Simulation summary

Within PBE, orthorhombic Ag2AlGaSe4 [Aem2, orthorhombic] is found to have a volume of 26 Å^3/atom.
Within PBE+D3(BJ), TaSbI [P3m1] is found to have a volume of 26 Å^3/atom.